At the DFT (PBEsol) level, Ga3P2As (P-4m2) shows an a of 3.897 Å, a cell length c of 16.52 Å, a ρ of 4.581 g/cm^3, an avg. NN distance rNN of 2.381 Å, a min. Ga–1NN distance of 2.365 Å and a maximum distance from Ga to its first-shell neighbors of 2.427 Å.

At the DFT (PBEsol) level, CsCdI2Br (Pmmm, #47) (-1.2% uniaxial strain parallel to [010]) shows an a of 4.346 Å, a unit-cell parameter b of 5.395 Å, a cell length c of 7.991 Å, a ρ of 5.131 g/cm^3, an avg. NN distance rNN of 3.071 Å and a min. Cs–1NN distance of 3.967 Å.

At the DFT (PBE) level, β-Si3N4 (P63/m) (-0.8% uniaxial strain along [0001]) shows an a of 7.672 Å, a cell length c of 2.902 Å, a ρ of 3.150 g/cm^3, an avg. NN distance rNN of 1.742 Å, a min. N–1NN distance of 1.742 Å and a maximum distance from N to its first-shell neighbors of 1.747 Å. Measurements on unstrained Si3N4 (β, P63/m) find a = 7.606 Å and a density of 3.2 g/cm³ (whisker).

According to DFT (PBE), ZnZr2NiIn (Cmmm, #65) (pressure: 10 GPa) has an a of 10.01 Å, a unit-cell parameter b of 10.12 Å, a cell length c of 3.375 Å, a ρ of 8.184 g/cm^3, an avg. NN distance rNN of 2.581 Å and a min. Zr–1NN distance of 2.544 Å.

At the DFT (PBEsol) level, Pt3Zn3Sn2 (Pmm2, #25) (under biaxial strain of -2% in the (010) plane) shows an a of 4.005 Å, a unit-cell parameter b of 5.895 Å, a cell length c of 5.629 Å, a ρ of 12.73 g/cm^3, an avg. NN distance rNN of 2.626 Å and a min. Sn–1NN distance of 2.743 Å.

According to DFT (PBEsol), MgZnAsI (P3m1, #156) has an a of 4.392 Å, a cell length c of 7.033 Å, a ρ of 4.120 g/cm^3 and an avg. NN distance rNN of 2.515 Å.

At the DFT (PBE) level, Mg4CrZn9 (C2/m) shows an a of 11.28 Å, a unit-cell parameter b of 8.084 Å, a cell length c of 5.281 Å and a lattice angle β of the conventional cell of 93.80 deg.

According to DFT (PBEsol), MnFeCoNi5 (Pmm2, #25) (under biaxial strain of +2.4% in the (001) plane) has an a of 3.558 Å, a unit-cell parameter b of 3.615 Å, a cell length c of 6.772 Å, a ρ of 8.829 g/cm^3, an avg. NN distance rNN of 2.443 Å and a min. Fe–1NN distance of 2.412 Å.

At the DFT (PBE) level, cotunnite HfO2 (Pnma, #62) (pressure: 4.5 GPa) shows an a of 5.531 Å, a unit-cell parameter b of 3.303 Å, a cell length c of 6.461 Å, a ρ of 11.84 g/cm^3, an avg. NN distance rNN of 2.136 Å and a min. O–1NN distance of 2.124 Å. In experiments on HfO2 (phase not stated) at ambient pressure, the density is 10.2 g/cm³.

According to DFT (PBE), TaMnZn (Ama2) has an a of 7.947 Å, a unit-cell parameter b of 8.522 Å, a cell length c of 5.000 Å, a ρ of 11.82 g/cm^3 and an avg. NN distance rNN of 2.438 Å.

According to DFT (PBE), In2GeSiO7 (Cm, #8) (under biaxial strain of -1.2% in the (010) plane) has an a of 6.640 Å, a unit-cell parameter b of 8.984 Å, a cell length c of 4.830 Å, a ρ of 5.223 g/cm^3, an avg. NN distance rNN of 1.772 Å and a min. O–1NN distance of 1.615 Å.

At the PBE+U level, CdCo3Mn4O12 (Im-3) shows an a of 7.420 Å.